Computed values

Compound & Case & Method & Remark & Result \\
\hline
amorphous InGaZnO4 (a-InGaZnO4) & O atom (bonded to 1 In, 1 Ga and 1 Zn; 1.94 Å from the defect) at interstitial H (charge +1; as a hydroxyl; nearest metals Ga at 2.3 Å, Zn at 2.5 Å, Zn at 2.5 Å, In at 2.6 Å and Zn at 2.7 Å) & r²SCAN & such values missed their lab check; a learned potential made the glass & ¹⁷O C_Q 5.04 MHz; electric field gradient asymmetry parameter 0.55 \\
non-crystalline In-Ga oxide of metal composition In:Ga = 2:1 & O atom (bonded to 3 In and 1 Ga; 2.79 Å from the defect) at interstitial H (charge -1; as a hydroxyl; nearest metals Ga at 2.4 Å, In at 2.6 Å, In at 2.6 Å, Ga at 2.8 Å and In at 2.9 Å) & r²SCAN & such values missed their lab check; a learned potential made the glass; metals trap two of the electrons, and in HSE06 such forms are almost never as stable as charge +1; the sign means little, as η is near 1 & ¹⁷O C_Q 2.87 MHz; electric field gradient asymmetry parameter 0.95 \\
non-crystalline In-Zn oxide of metal composition In:Zn = 1:1 & O atom (bonded to 1 In and 3 Zn; 3.94 Å from the defect) at an O vacancy holding two H (charge 0; as two H on metals; the missing O was bonded to 4 In; nearest metals In at 2.1 Å, In at 2.2 Å, In at 2.2 Å, In at 2.3 Å and Zn at 3.5 Å) & r²SCAN & such values missed their lab check; a learned potential made the glass & ¹⁷O C_Q 1.07 MHz; electric field gradient asymmetry parameter 0.12 \\
In-Ga-Zn oxide (amorphous, 3:1:2 metal atomic ratio) & O atom (bonded to 2 Ga and 1 Zn; 2.99 Å from the defect) at an O vacancy holding one H (charge +1; as H on metal; the missing O was bonded to 2 In and 2 Zn; nearest metals Zn at 1.8 Å, In at 2.1 Å, In at 2.5 Å, Zn at 2.6 Å and In at 3.1 Å) & LAK on r2SCAN geometries & such values missed their lab check; a learned potential made the glass & ¹⁷O C_Q 4.99 MHz \\